Simulation summary

| compound | space group | functional | mean electron mass [electron masses] |
|---|---|---|---|
| AlSiP | P3m1 | r2SCAN meta-GGA | 0.36 |
| Rb2MnCl2F2 | I4/mmm | r2SCAN+U | 0.48 |
| C2H4N8O6 | P-1 | r2SCAN+rVV10 | 20.00 |
| La3BeTiS7 | P6_3 | r2SCAN meta-GGA | 6.70 |
| Rb2UTe3 | C2/m | r2SCAN+rVV10 | 7.50 |
| CaTaBO5 | C2/c | r2SCAN meta-GGA | 1.30 |
| Li2NiMn(PO4)2 | P21/m | r2SCAN+U | 8.90 |
| Mn2(SO3)(OH)2 | Pnma | r2SCAN+U | 1.80 |
| Ca3EuZr4O12 | Pm | r2SCAN meta-GGA | 0.99 |
| AuI7 | P-1 | r2SCAN+rVV10 | 1.20 |
| Na3Bi2ScS6 | C2/m | r2SCAN meta-GGA | 0.59 |
| HfSnTe4 | Cmc2_1 | r2SCAN+rVV10 | 0.45 |
| Cs2AgHgF6 | I4/mmm | r2SCAN meta-GGA | 3.80 |
| Ca3DyBi3 | Cc | r2SCAN+rVV10 | 1.30 |
| CsYMgI6 | P312 | r2SCAN+rVV10 | 3.00 |
| Na3LiPb3O8 | R-3m | r2SCAN meta-GGA | 0.34 |